DFT results

At the r²SCAN with a full core hole level, an O atom (neighbours Ga at 1.85 Å (which has 4 O), Zn at 1.87 Å (3 O), Zn at 1.99 Å (4 O)) in low-density amorphous structure of InGaZnO4 at 5.24 grams per cubic centimetre (melt-quench model no. 3, without defects, 1 eV smearing, energy calibration from the experimental ZnO peak position) (remark: such values missed their lab check; a learned potential made the glass) shows a X-ray absorption onset E_onset at the O K edge (0.25 Mb criterion) of 532.04 eV, an O K-edge XAS centroid (528–548 eV) of 538.65 eV, an O K-edge XAS peak position (1st of 2 peaks) of 535.2 eV and an absorption peak position E_peak at the O K edge (peak 2 of 2) of 539.1 eV.